Relaxed structures from a DFT study of Zr on B's site at the coherent twin boundary on (111) in BAs (F-43m); a rotation twin

They can include metastable forms, forms that only their symmetry keeps from distorting, and reference structures, such as a clean host or a free molecule. Many lattices were held, and may come from another functional. Learned potentials proposed many of the starting structures, and made any amorphous part.

A periodic cell with the fault and a point defect at one site (144 As, 143 B and 1 Zr atoms, charge +1), relaxed in r2SCAN:
288
Lattice="10.1538 -5.8623 0 0 11.7246 0 0 0 33.2042" pbc="T T T"
As 5.101 -2.946 2.038
As 8.477 -2.944 2.025
As 0.015 -0.01 2.027
As 3.409 -0.011 2.021
As 6.787 -0.012 2.029
As 1.715 2.921 2.02
As 5.113 2.932 2.004
As 8.48 2.915 2.02
As 0.016 5.83 2.004
As 3.403 5.851 2.029
As 6.787 5.854 2.025
As 1.713 8.776 2.021
B 6.797 -3.925 2.735
B 1.712 -0.989 2.707
B 5.098 -0.99 2.722
B 8.477 -0.994 2.718
B 0.018 1.948 2.711
B 6.79 1.944 2.716
B 3.431 1.958 2.67
B 1.711 4.872 2.716
B 5.099 4.879 2.717
B 8.475 4.872 2.711
B 0.019 7.774 2.67
B 3.406 7.804 2.722
As 3.452 1.971 4.718
As 0.018 7.75 4.717
As 6.813 -3.934 4.817
As 1.713 -0.989 4.776
As 5.102 -0.993 4.795
As 8.474 -0.998 4.792
As 6.791 1.944 4.792
As 0.016 1.953 4.781
As 1.712 4.871 4.792
As 5.101 4.885 4.792
As 8.47 4.871 4.781
As 3.41 7.802 4.794
B 1.761 1.013 5.351
B 0.003 9.692 5.352
B 8.516 -4.917 5.535
B 3.4 -1.963 5.469
B 6.79 -1.979 5.5
B 5.1 0.965 5.478
B 8.473 0.952 5.481
B 0.016 3.902 5.493
B 3.412 3.911 5.481
B 6.782 3.897 5.493
B 1.714 6.825 5.478
B 5.108 6.834 5.5
As 1.932 1.273 7.353
As 10.017 3.552 7.353
As 3.391 -1.958 7.536
As 8.62 -4.977 7.638
As 6.784 -1.999 7.575
As 10.152 -1.946 7.573
As 8.426 0.899 7.566
As 5.113 0.972 7.56
As 6.761 3.906 7.572
As 3.434 3.978 7.566
As 1.715 6.81 7.56
As 5.123 6.849 7.575
B 3.415 0.027 8.239
B 1.684 8.754 8.239
B 8.488 -2.985 8.285
B 5.086 -2.936 8.276
B 6.763 -0.06 8.271
B 10.152 -0.001 8.271
B 8.368 2.816 8.269
B 5.077 2.934 8.271
B 1.745 3.069 8.269
B 3.434 5.898 8.271
B 6.829 5.867 8.285
Zr 0.806 -0.466 8.628
As 5.063 -2.923 10.37
As 8.43 -2.903 10.386
As 3.363 0.018 10.374
As 6.74 0.009 10.369
As 10.124 0.007 10.369
As 8.432 2.932 10.371
As 1.678 2.957 10.371
As 5.056 2.955 10.369
As 3.363 5.884 10.369
As 6.729 5.877 10.386
As 1.666 8.804 10.374
As 9.981 -5.762 10.791
B 3.371 -1.946 11.061
B 6.74 -1.931 11.081
B 10.131 -1.941 11.076
B 1.669 1.016 11.135
B 5.058 1.011 11.072
B 8.435 0.985 11.077
B 3.364 3.928 11.077
B 6.747 3.922 11.076
B 10.108 3.909 11.135
B 1.654 6.839 11.072
B 5.042 6.854 11.081
B 8.297 -4.79 11.212
As 3.362 -1.94 13.142
As 10.133 -1.939 13.149
As 5.053 0.995 13.148
As 8.437 0.985 13.15
As 3.366 3.927 13.149
As 6.746 3.92 13.149
As 1.666 6.852 13.148
As 8.38 -4.837 13.244
As 6.741 -1.937 13.156
As 1.691 1.006 13.196
As 10.129 3.896 13.196
As 5.048 6.857 13.156
B 1.674 -0.966 13.845
B 5.052 -0.959 13.835
B 8.438 -0.966 13.839
B 6.748 1.966 13.836
B 1.672 4.898 13.836
B 5.056 4.901 13.839
B 3.356 7.83 13.835
B 6.705 -3.871 13.897
B 10.125 -3.886 13.855
B 10.128 1.948 13.861
B 3.378 1.981 13.861
B 8.428 4.9 13.855
As 6.728 -3.884 15.947
As 10.134 -3.891 15.923
As 1.674 -0.966 15.917
As 5.053 -0.963 15.911
As 8.441 -0.966 15.912
As 3.372 1.973 15.926
As 6.749 1.965 15.911
As 10.132 1.956 15.926
As 1.673 4.898 15.911
As 5.058 4.898 15.912
As 8.438 4.895 15.923
As 3.361 7.831 15.911
B 10.134 -5.85 16.6
B 5.043 -2.911 16.617
B 8.437 -2.916 16.608
B 3.366 0.015 16.603
B 6.749 0.011 16.597
B 10.134 0.005 16.606
B 1.675 2.946 16.604
B 5.063 2.946 16.607
B 8.44 2.939 16.604
B 3.365 5.875 16.597
B 6.745 5.876 16.608
B 1.671 8.803 16.603
As 10.138 -5.853 18.671
As 5.053 -2.917 18.681
As 8.445 -2.92 18.675
As 3.369 0.01 18.673
As 6.753 0.009 18.669
As 10.138 0.006 18.674
As 1.678 2.943 18.673
As 5.064 2.942 18.675
As 8.445 2.939 18.673
As 3.369 5.872 18.669
As 6.752 5.871 18.676
As 1.676 8.803 18.673
B 8.446 -4.876 19.358
B 3.365 -1.943 19.364
B 6.752 -1.944 19.359
B 10.139 -1.946 19.362
B 1.678 0.987 19.357
B 5.063 0.986 19.358
B 8.446 0.984 19.358
B 3.371 3.918 19.358
B 6.755 3.917 19.362
B 10.138 3.917 19.357
B 1.677 6.847 19.357
B 5.06 6.849 19.359
As 8.452 -4.879 21.427
As 3.372 -1.946 21.431
As 6.759 -1.947 21.428
As 10.144 -1.948 21.43
As 1.682 0.984 21.427
As 5.067 0.983 21.427
As 8.451 0.983 21.427
As 3.375 3.915 21.427
As 6.76 3.915 21.43
As 10.143 3.915 21.427
As 1.682 6.845 21.427
As 5.066 6.846 21.428
B 6.76 -3.902 22.113
B 10.145 -3.903 22.114
B 1.682 -0.971 22.115
B 5.067 -0.971 22.114
B 8.452 -0.971 22.114
B 3.376 1.96 22.113
B 6.76 1.959 22.114
B 10.145 1.96 22.112
B 1.683 4.891 22.114
B 5.068 4.891 22.114
B 8.452 4.891 22.114
B 3.375 7.822 22.114
As 6.765 -3.905 24.181
As 10.15 -3.906 24.181
As 1.688 -0.974 24.181
As 5.073 -0.974 24.181
As 8.457 -0.974 24.182
As 3.38 1.957 24.181
As 6.765 1.957 24.181
As 10.149 1.957 24.18
As 1.688 4.888 24.181
As 5.072 4.888 24.181
As 8.457 4.888 24.181
As 3.38 7.819 24.181
B 10.151 -5.86 24.869
B 5.073 -2.929 24.869
B 8.458 -2.929 24.869
B 3.381 0.002 24.869
B 6.766 0.002 24.869
B 10.15 0.002 24.869
B 1.689 2.933 24.869
B 5.073 2.933 24.869
B 8.458 2.933 24.869
B 3.381 5.865 24.869
B 6.766 5.865 24.869
B 1.689 8.796 24.869
As 5.079 -2.933 26.959
As 8.464 -2.933 26.959
As 0.003 -0.002 26.958
As 3.387 -0.001 26.959
As 6.771 -0.001 26.959
As 1.694 2.93 26.958
As 5.079 2.93 26.959
As 8.464 2.93 26.958
As 0.002 5.861 26.959
As 3.386 5.861 26.959
As 6.771 5.861 26.959
As 1.694 8.792 26.959
B 0.003 1.951 27.65
B 8.466 4.884 27.65
B 6.772 -3.91 27.652
B 1.696 -0.979 27.652
B 5.08 -0.979 27.651
B 8.464 -0.979 27.651
B 3.388 1.952 27.651
B 6.772 1.953 27.65
B 1.695 4.883 27.65
B 5.08 4.884 27.65
B 0.003 7.815 27.651
B 3.388 7.815 27.651
As 6.776 -3.913 29.717
As 1.701 -0.982 29.718
As 5.085 -0.982 29.716
As 8.468 -0.983 29.715
As 0.008 1.948 29.714
As 3.392 1.949 29.717
As 6.777 1.95 29.715
As 1.699 4.88 29.715
As 5.085 4.881 29.715
As 8.471 4.882 29.714
As 0.007 7.812 29.717
As 3.392 7.811 29.716
B 8.47 -4.89 30.403
B 3.395 -1.961 30.404
B 6.777 -1.959 30.405
B 1.701 0.971 30.404
B 5.086 0.972 30.402
B 8.469 0.971 30.402
B 0.008 3.9 30.398
B 3.393 3.904 30.402
B 6.78 3.905 30.398
B 1.701 6.833 30.402
B 5.085 6.835 30.405
B 0.009 9.766 30.404
As 8.475 -4.893 32.472
As 3.401 -1.964 32.473
As 6.782 -1.962 32.474
As 1.706 0.968 32.473
As 5.092 0.97 32.47
As 8.474 0.966 32.47
As 0.012 3.894 32.463
As 3.4 3.902 32.47
As 6.787 3.904 32.463
As 1.706 6.828 32.47
As 5.09 6.832 32.474
As 0.015 9.762 32.473
B 5.101 2.929 33.147
B 0.014 5.842 33.147
B 5.094 -2.942 33.168
B 8.475 -2.941 33.16
B 0.014 -0.008 33.162
B 3.402 -0.01 33.158
B 6.783 -0.009 33.163
B 1.707 2.924 33.156
B 8.475 2.922 33.156
B 3.399 5.854 33.162
B 6.784 5.855 33.16
B 1.709 8.783 33.158

A periodic cell with the fault and a point defect at one site (144 As, 143 B and 1 Zr atoms, charge +1), relaxed in r2SCAN:
288
Lattice="10.1538 -5.8623 0 0 11.7246 0 0 0 33.2042" pbc="T T T"
As 5.087 -2.927 2.034
As 8.469 -2.923 2.036
As 0.007 0.007 2.035
As 3.392 0.006 2.034
As 6.775 0.01 2.026
As 1.699 2.938 2.034
As 5.087 2.94 2.03
As 8.473 2.941 2.033
As 0.006 5.873 2.034
As 3.393 5.866 2.026
As 6.781 5.871 2.034
As 1.701 8.799 2.035
B 6.781 -3.901 2.728
B 1.7 -0.97 2.724
B 5.087 -0.971 2.717
B 8.463 -0.964 2.715
B 0.008 1.961 2.723
B 3.395 1.962 2.719
B 6.782 1.965 2.714
B 1.7 4.895 2.717
B 5.09 4.895 2.715
B 8.472 4.893 2.729
B 0.01 7.827 2.728
B 3.394 7.816 2.715
As 6.787 -3.901 4.802
As 1.702 -0.97 4.793
As 5.09 -0.973 4.783
As 8.46 -0.958 4.78
As 0.009 1.963 4.793
As 3.4 1.965 4.785
As 6.789 1.969 4.78
As 1.7 4.898 4.783
As 5.098 4.898 4.78
As 8.477 4.896 4.802
As 0.014 7.831 4.802
As 3.398 7.809 4.78
B 3.397 9.758 5.45
B 8.479 -4.878 5.501
B 6.78 -1.944 5.487
B 10.147 -1.934 5.45
B 1.708 0.989 5.481
B 5.103 0.99 5.454
B 8.474 0.993 5.484
B 3.406 3.927 5.454
B 6.783 3.918 5.484
B 1.704 6.847 5.487
B 5.094 6.845 5.484
B 0.013 9.785 5.501
As 10.131 -1.918 7.503
As 5.12 0.986 7.51
As 3.413 3.944 7.51
As 3.403 9.734 7.503
As 8.492 -4.88 7.58
As 6.782 -1.945 7.562
As 1.712 0.991 7.553
As 8.477 1.002 7.558
As 6.787 3.921 7.558
As 1.705 6.848 7.562
As 5.104 6.843 7.558
As 0.018 9.797 7.58
B 3.445 -0.03 8.119
B 1.695 3.001 8.121
B 5.081 2.935 8.222
B 5.096 -2.937 8.255
B 8.473 -2.921 8.253
B 0.037 0.023 8.305
B 6.794 0.014 8.251
B 8.476 2.953 8.266
B 0.003 5.884 8.255
B 3.408 5.879 8.251
B 6.793 5.868 8.266
B 1.704 8.801 8.253
As 3.671 -0.297 10.125
As 1.576 3.329 10.126
As 5.078 2.934 10.315
As 8.459 -2.922 10.353
As 6.823 0.014 10.352
As 0.155 0.091 10.422
As 10.119 0.079 10.361
As 8.477 2.978 10.364
As 3.422 5.904 10.353
As 6.816 5.856 10.364
As 5.125 8.727 10.361
As 1.697 8.79 10.354
B 5.122 0.943 11.028
B 3.376 3.967 11.029
B 8.523 -4.88 11.071
B 6.774 -1.951 11.061
B 10.065 -1.845 11.065
B 8.464 1.042 11.07
B 6.777 3.916 11.064
B 1.696 6.845 11.061
B 5.132 6.812 11.07
B 3.433 9.642 11.065
B 0.033 9.824 11.071
Zr 2.518 1.455 11.38
As 6.757 -1.968 13.135
As 10.129 -1.95 13.145
As 5.058 0.94 13.142
As 8.44 0.975 13.14
As 3.342 3.913 13.142
As 6.753 3.9 13.133
As 10.133 3.887 13.146
As 1.673 6.838 13.135
As 5.064 6.824 13.14
As 8.432 6.834 13.146
As 3.375 9.748 13.145
As 1.538 0.889 13.542
B 5.06 -1.007 13.839
B 8.435 -0.98 13.838
B 10.13 1.941 13.842
B 6.747 1.955 13.831
B 1.656 4.888 13.838
B 5.066 4.868 13.831
B 8.444 4.877 13.836
B 3.368 7.797 13.838
B 6.745 7.805 13.842
B 10.041 -3.874 13.942
B 3.349 1.934 13.888
B 1.664 10.633 13.942
As 5.057 -0.992 15.915
As 8.434 -0.984 15.917
As 6.742 1.943 15.91
As 10.131 1.937 15.918
As 1.667 4.878 15.915
As 5.053 4.869 15.911
As 8.438 4.873 15.911
As 3.364 7.798 15.918
As 6.742 7.807 15.918
As 10.085 -3.892 15.988
As 3.369 1.946 15.95
As 1.67 10.682 15.987
B 8.406 -2.924 16.648
B 3.365 -0.024 16.614
B 6.745 -0.008 16.603
B 10.127 -0.013 16.606
B 1.661 2.928 16.614
B 5.061 2.923 16.617
B 8.439 2.919 16.599
B 3.364 5.847 16.602
B 10.124 5.847 16.619
B 6.746 5.851 16.599
B 1.67 8.744 16.648
B 5.052 8.779 16.606
As 8.425 -2.932 18.703
As 3.368 -0.012 18.685
As 6.748 -0.009 18.678
As 10.133 -0.012 18.679
As 1.673 2.924 18.685
As 5.061 2.923 18.686
As 8.441 2.919 18.674
As 3.366 5.849 18.677
As 10.129 5.849 18.687
As 6.748 5.851 18.674
As 1.673 8.764 18.703
As 5.056 8.783 18.679
B 6.739 -1.958 19.379
B 10.13 -1.963 19.37
B 1.672 0.966 19.365
B 5.059 0.968 19.369
B 8.442 0.967 19.364
B 3.367 3.899 19.368
B 6.753 3.9 19.366
B 10.133 3.893 19.369
B 1.673 6.817 19.379
B 5.057 6.828 19.364
B 8.437 6.83 19.369
B 3.365 9.756 19.37
As 6.748 -1.959 21.444
As 10.138 -1.961 21.439
As 1.676 0.969 21.436
As 5.062 0.969 21.438
As 8.446 0.969 21.435
As 3.369 3.901 21.438
As 6.755 3.901 21.436
As 10.136 3.899 21.438
As 1.677 6.825 21.444
As 5.061 6.831 21.435
As 8.443 6.831 21.438
As 3.37 9.762 21.44
B 10.138 -3.916 22.122
B 5.06 -0.983 22.128
B 8.445 -0.984 22.124
B 3.37 1.947 22.122
B 6.755 1.947 22.122
B 10.139 1.945 22.124
B 1.677 4.874 22.129
B 5.063 4.878 22.122
B 8.446 4.878 22.125
B 3.37 7.807 22.124
B 6.752 7.809 22.124
B 1.677 10.739 22.122
As 10.143 -3.913 24.19
As 5.065 -0.981 24.194
As 8.451 -0.981 24.192
As 3.374 1.949 24.19
As 6.759 1.95 24.19
As 10.143 1.949 24.191
As 1.682 4.879 24.194
As 5.067 4.88 24.19
As 8.451 4.881 24.192
As 3.374 7.811 24.191
As 6.758 7.812 24.192
As 1.682 10.743 24.19
B 8.451 -2.936 24.878
B 3.374 -0.004 24.879
B 6.759 -0.004 24.879
B 10.144 -0.005 24.879
B 1.683 2.926 24.88
B 5.067 2.927 24.878
B 8.452 2.927 24.879
B 3.375 5.857 24.879
B 6.759 5.858 24.879
B 10.144 5.858 24.879
B 1.682 8.789 24.878
B 5.066 8.789 24.879
As 8.456 -2.933 26.969
As 3.378 -0.002 26.969
As 6.764 -0.001 26.969
As 10.148 -0.002 26.969
As 1.687 2.929 26.969
As 5.071 2.929 26.968
As 8.456 2.929 26.969
As 3.38 5.86 26.969
As 6.763 5.86 26.969
As 10.148 5.861 26.969
As 1.687 8.792 26.968
As 5.071 8.792 26.969
B 10.149 -3.909 27.661
B 5.072 -0.978 27.661
B 8.457 -0.978 27.66
B 3.38 1.953 27.661
B 6.765 1.953 27.661
B 10.149 1.953 27.661
B 1.688 4.884 27.661
B 5.073 4.883 27.661
B 8.457 4.884 27.661
B 3.38 7.815 27.661
B 6.765 7.815 27.66
B 1.688 10.746 27.661
As 6.768 -3.907 29.725
As 10.152 -3.906 29.726
As 1.691 -0.976 29.726
As 5.075 -0.976 29.726
As 8.46 -0.976 29.726
As 3.383 1.955 29.725
As 6.767 1.956 29.726
As 10.152 1.956 29.726
As 1.69 4.887 29.726
As 5.076 4.886 29.726
As 8.46 4.887 29.726
As 3.383 7.817 29.726
B 8.462 -4.883 30.413
B 3.384 -1.953 30.413
B 6.769 -1.953 30.412
B 1.692 0.979 30.413
B 5.076 0.979 30.412
B 8.461 0.979 30.412
B -0.001 3.911 30.414
B 3.384 3.91 30.412
B 6.769 3.91 30.413
B 1.692 6.842 30.413
B 5.077 6.841 30.412
B 0 9.773 30.413
As 8.465 -4.88 32.481
As 3.388 -1.951 32.482
As 6.772 -1.951 32.48
As 1.695 0.981 32.482
As 5.079 0.981 32.479
As 8.464 0.982 32.48
As 0.002 3.913 32.483
As 3.387 3.911 32.48
As 6.773 3.913 32.482
As 1.695 6.844 32.481
As 5.081 6.842 32.48
As 0.004 9.775 32.481
B 5.082 -2.928 33.169
B 8.465 -2.926 33.17
B 0.004 0.005 33.17
B 3.388 0.004 33.169
B 6.772 0.006 33.164
B 1.695 2.935 33.169
B 5.081 2.936 33.167
B 8.468 2.937 33.169
B 0.003 5.869 33.17
B 3.389 5.865 33.164
B 6.776 5.868 33.169
B 1.696 8.798 33.17

A periodic cell with the fault and a point defect at one site (144 As, 143 B and 1 Zr atoms, charge +1), relaxed in r2SCAN:
288
Lattice="10.1538 -5.8623 0 0 11.7246 0 0 0 33.2042" pbc="T T T"
As 5.074 -2.931 2.047
As 8.459 -2.931 2.049
As 6.767 0 2.047
As 10.152 0 2.047
As 5.074 2.931 2.049
As 8.459 2.932 2.047
As 3.382 5.862 2.047
As 6.767 5.863 2.047
As 1.69 8.794 2.049
As 3.383 0 2.05
As 1.69 2.932 2.051
As 10.151 5.862 2.05
B 6.767 -3.907 2.737
B 1.69 -0.974 2.741
B 5.076 -0.977 2.74
B 8.459 -0.977 2.737
B 0 1.953 2.741
B 3.38 1.953 2.742
B 6.767 1.955 2.737
B 10.152 1.954 2.737
B 1.69 4.886 2.74
B 5.075 4.886 2.737
B 8.459 4.885 2.74
B 3.382 7.817 2.737
As 6.764 -3.906 4.807
As 10.142 -3.902 4.818
As 5.077 -0.978 4.812
As 8.456 -0.975 4.806
As 3.392 1.96 4.819
As 6.77 1.957 4.807
As 10.152 1.951 4.807
As 1.69 4.889 4.812
As 5.078 4.887 4.807
As 8.457 4.884 4.811
As 3.382 7.813 4.807
As 1.69 10.737 4.818
B 6.768 -1.954 5.505
B 10.149 -1.946 5.502
B 1.69 0.978 5.487
B 5.083 0.976 5.502
B 8.46 0.977 5.496
B 3.385 3.917 5.502
B 6.766 3.908 5.506
B 10.147 3.903 5.502
B 1.69 6.841 5.506
B 5.075 6.84 5.497
B 8.452 6.839 5.502
B 3.388 9.765 5.502
As 6.767 -1.953 7.577
As 10.133 -1.934 7.57
As 1.689 0.978 7.574
As 5.1 0.984 7.57
As 8.458 0.978 7.563
As 3.4 3.928 7.57
As 6.767 3.909 7.578
As 10.144 3.883 7.57
As 1.689 6.84 7.578
As 5.074 6.84 7.563
As 8.433 6.846 7.57
As 3.389 9.746 7.569
B 8.458 -2.93 8.274
B 3.463 -0.046 8.29
B 6.786 -0.001 8.277
B 10.143 0.019 8.276
B 5.076 2.933 8.274
B 8.448 2.916 8.276
B 1.69 3.026 8.291
B 10.07 5.816 8.29
B 3.39 5.881 8.276
B 6.747 5.861 8.277
B 1.69 8.792 8.274
B 5.086 8.779 8.276
Zr 1.689 0.978 10.195
As 8.458 -2.929 10.366
As 3.792 -0.236 10.352
As 6.848 -0.012 10.372
As 10.122 0.078 10.372
As 5.076 2.933 10.367
As 8.407 2.869 10.372
As 1.69 3.405 10.352
As 9.74 5.626 10.352
As 6.686 5.85 10.372
As 3.411 5.94 10.372
As 5.128 8.73 10.371
As 1.69 8.793 10.367
B 6.776 -1.958 11.075
B 10.071 -1.835 11.096
B 5.216 0.989 11.096
B 8.459 0.978 11.09
B 10.09 3.781 11.096
B 6.758 3.904 11.075
B 3.463 4.027 11.096
B 5.074 6.84 11.089
B 1.689 6.851 11.075
B 8.317 6.852 11.096
B 3.445 9.642 11.096
As 1.69 0.978 13.012
As 6.772 -1.957 13.147
As 6.762 3.907 13.146
As 1.69 6.847 13.147
As 10.145 -1.939 13.154
As 5.09 0.978 13.154
As 8.459 0.978 13.155
As 3.39 3.923 13.153
As 10.144 3.896 13.154
As 5.074 6.841 13.155
As 8.444 6.84 13.154
As 3.391 9.758 13.154
B 1.69 -0.962 13.793
B 5.082 -0.979 13.832
B 8.455 -0.972 13.845
B 0.01 1.948 13.794
B 3.37 1.948 13.794
B 10.15 1.949 13.845
B 6.772 1.957 13.845
B 1.69 4.894 13.832
B 5.079 4.89 13.844
B 8.453 4.883 13.832
B 3.383 7.812 13.845
B 6.761 7.819 13.845
As 6.767 -3.905 15.912
As 1.692 -0.972 15.878
As 5.077 -0.976 15.904
As 8.459 -0.975 15.912
As 0.003 1.954 15.879
As 3.38 1.954 15.879
As 6.769 1.957 15.912
As 1.691 4.888 15.905
As 5.078 4.887 15.912
As 8.459 4.887 15.905
As -0.001 7.816 15.913
As 3.383 7.816 15.912
B 5.075 -2.929 16.597
B 8.465 -2.932 16.587
B 0.002 0.003 16.578
B 3.381 0.003 16.578
B 6.767 0.002 16.597
B 10.153 0 16.597
B 1.691 2.93 16.579
B 5.071 2.93 16.587
B 8.461 2.934 16.596
B 3.383 5.863 16.597
B 6.769 5.864 16.597
B 1.691 8.8 16.587
As 5.076 -2.928 18.667
As 8.464 -2.931 18.661
As 0.001 0.002 18.655
As 3.382 0.002 18.655
As 6.768 0.001 18.667
As 1.692 2.931 18.656
As 5.073 2.931 18.661
As 8.461 2.934 18.666
As 0 5.863 18.667
As 3.384 5.863 18.667
As 6.769 5.864 18.667
As 1.692 8.798 18.661
B 1.691 0.979 19.347
B 8.463 -4.885 19.35
B 3.383 -1.95 19.35
B 6.77 -1.954 19.352
B 5.074 0.978 19.35
B 8.461 0.979 19.353
B 0.001 3.908 19.35
B 3.382 3.908 19.35
B 6.767 3.909 19.352
B 1.692 6.843 19.352
B 5.076 6.841 19.354
B 0 9.774 19.35
As 8.462 -4.884 21.423
As 3.384 -1.952 21.423
As 6.77 -1.953 21.424
As 1.692 0.978 21.421
As 5.075 0.978 21.423
As 8.461 0.978 21.425
As 0.001 3.909 21.423
As 3.383 3.908 21.423
As 6.767 3.909 21.424
As 1.692 6.842 21.424
As 5.076 6.84 21.425
As 0 9.773 21.423
B 6.769 -3.908 22.112
B 1.692 -0.975 22.112
B 5.076 -0.976 22.112
B 8.462 -0.976 22.112
B 0 1.955 22.112
B 3.383 1.954 22.112
B 6.768 1.955 22.112
B 1.692 4.887 22.112
B 5.075 4.886 22.112
B 8.461 4.886 22.111
B -0.001 7.819 22.112
B 3.384 7.818 22.112
As 6.769 -3.908 24.183
As 1.692 -0.976 24.183
As 5.077 -0.977 24.183
As 8.462 -0.977 24.183
As 0 1.955 24.183
As 3.384 1.954 24.183
As 6.768 1.954 24.183
As 1.692 4.886 24.182
As 5.076 4.886 24.183
As 8.461 4.886 24.182
As -0.001 7.818 24.183
As 3.384 7.818 24.183
B 5.077 -2.931 24.873
B 8.461 -2.931 24.873
B -0.001 0.001 24.873
B 3.384 0 24.873
B 6.769 0 24.873
B 1.692 2.932 24.873
B 5.076 2.931 24.873
B 8.46 2.932 24.873
B 0 5.863 24.873
B 3.384 5.863 24.873
B 6.768 5.863 24.873
B 1.692 8.795 24.873
As 10.152 -5.862 26.966
As 5.076 -2.931 26.966
As 8.461 -2.931 26.966
As 3.384 0 26.966
As 6.768 0 26.966
As 1.691 2.932 26.966
As 5.076 2.931 26.966
As 8.46 2.932 26.966
As -0.001 5.863 26.966
As 3.383 5.863 26.966
As 6.768 5.862 26.966
As 1.691 8.794 26.966
B 6.768 -3.908 27.661
B 1.691 -0.976 27.661
B 5.076 -0.977 27.661
B 8.461 -0.977 27.661
B -0.001 1.954 27.661
B 3.383 1.954 27.661
B 6.768 1.954 27.661
B 10.152 1.955 27.661
B 1.691 4.886 27.661
B 5.076 4.886 27.661
B 8.46 4.885 27.661
B 3.384 7.817 27.661
As 6.768 -3.908 29.729
As 10.152 -3.908 29.729
As 1.69 -0.977 29.729
As 5.075 -0.977 29.729
As 8.46 -0.977 29.729
As 3.383 1.954 29.729
As 6.767 1.954 29.729
As 10.152 1.954 29.729
As 1.69 4.886 29.729
As 5.075 4.885 29.729
As 8.459 4.885 29.729
As 3.383 7.817 29.729
B 8.46 -4.885 30.419
B 3.383 -1.954 30.419
B 6.768 -1.954 30.419
B 10.153 -1.954 30.419
B 1.691 0.977 30.419
B 5.075 0.977 30.419
B 8.46 0.977 30.419
B 3.383 3.908 30.419
B 6.767 3.908 30.419
B 10.152 3.909 30.419
B 1.691 6.84 30.419
B 5.076 6.84 30.419
As 8.46 -4.885 32.49
As 3.383 -1.953 32.49
As 6.768 -1.954 32.491
As 10.153 -1.954 32.491
As 1.69 0.977 32.491
As 5.075 0.977 32.49
As 8.46 0.977 32.49
As 3.382 3.908 32.49
As 6.767 3.908 32.491
As 10.152 3.909 32.49
As 1.691 6.84 32.49
As 5.075 6.839 32.49
B 10.152 -5.862 33.182
B 5.075 -2.931 33.18
B 8.461 -2.932 33.181
B 3.383 0 33.182
B 6.767 0 33.18
B 10.153 0 33.18
B 1.691 2.931 33.182
B 5.074 2.93 33.181
B 8.46 2.931 33.18
B 3.383 5.862 33.18
B 6.768 5.862 33.18
B 1.691 8.795 33.181
